Calculated properties

According to HISS, an O vacancy in amorphous In-Ga-Zn oxide (In:Ga:Zn = 1:1:2) (mean over samples) (remark: a learned potential made the glass; not checked against measurements) has a CTL (+2/0) depth from the CBM, most stable site at each charge of 0.23 eV.